DFT results

C6H14AgN4O12 (space group P-1)
functional: BEEF-vdW
D(E) averaged from about 0.4 eV below to about 0.4 eV above EF: 0.096 states/eV per atom

Rh2Ir4In7Sn (space group Pm)
functional: HSE
D(E) averaged from about 0.4 eV below to about 0.4 eV above EF: 0.416 states/eV per atom

Si2CP4 (space group Aea2)
functional: optB88-vdW
D(E) averaged from about 0.4 eV below to about 0.4 eV above EF: 0.136 states/eV per atom

MnPd (space group P4/mmm), -0.75% strain applied along the [001] axis
functional: rSCAN
D(E) averaged from about 0.4 eV below to about 0.4 eV above EF: 0.353 states/eV per atom
largest atomic spin magnetic moment: 4.023 μ_B
observed: unstrained MnPd (CuAuI type, P4/mmm): ordered moment 4.4 μB (for Mn, 298 K, neutron diffraction)

Zr3Co4Ge4 (space group Immm)
functional: DFT-LDA
D(E) averaged from about 0.4 eV below to about 0.4 eV above EF: 0.757 states/eV per atom

HfSnPt2S8 (space group P2/m), -1% biaxial strain in the (001) plane
functional: rVV10
D(E) averaged from about 0.4 eV below to about 0.4 eV above EF: 0.207 states/eV per atom
total energy per atom referenced to zero strain: 2.265 meV atom⁻¹
⟨σ∥⟩ (tension positive): -1.658 GPa

Nb2Mo5W5 (space group P2/c), (001) plane strained biaxially by -0.5%
functional: GGA-PBEsol
D(E) averaged from about 0.4 eV below to about 0.4 eV above EF: 0.491 states/eV per atom
total energy per atom referenced to zero strain: 1.366 meV atom⁻¹
⟨σ∥⟩ (tension positive): -2.752 GPa

Pd2Cu13 (space group P-1), (001) plane strained biaxially by +3%
functional: r²SCAN+SOC
D(E) averaged from about 0.4 eV below to about 0.4 eV above EF: 0.300 states/eV per atom

Rh4Pt6Ni2CuAu3 (space group P1)
functional: GGA-PBEsol
D(E) averaged from about 0.4 eV below to about 0.4 eV above EF: 1.332 states/eV per atom
spin polarization P close to the Fermi level: -5.44 %
largest atomic spin magnetic moment: 0.536 μ_B

Ti3Pd2Ni2P4 (space group Pm), on the lattice of Zr3Pd2Ni2P4
functional: GGA-PBEsol
D(E) averaged from about 0.4 eV below to about 0.4 eV above EF: 0.515 states/eV per atom

Au9CuAg2 (space group Cmmm), 16 GPa
functional: r²SCAN
D(E) averaged from about 0.4 eV below to about 0.4 eV above EF: 0.244 states/eV per atom

bismuth tetroxide (space group P42/mnm), relaxed from the rutile structure
functional: r²SCAN
D(E) averaged from about 0.4 eV below to about 0.4 eV above EF: 0.345 states/eV per atom

orthorhombic MnAl6, applied [001]–[100] shear of +2.4%
functional: vdW-DF-cx
D(E) averaged from about 0.4 eV below to about 0.4 eV above EF: 0.335 states/eV per atom

Zr2Zn3Ga (space group Fmmm)
functional: r²SCAN
D(E) averaged from about 0.4 eV below to about 0.4 eV above EF: 0.463 states/eV per atom

CrRu2ZnCd (space group Pmmn)
functional: r²SCAN
D(E) averaged from about 0.4 eV below to about 0.4 eV above EF: 0.738 states/eV per atom

Ti4CoNi3 (space group Cm)
functional: r²SCAN
D(E) averaged from about 0.4 eV below to about 0.4 eV above EF: 0.736 states/eV per atom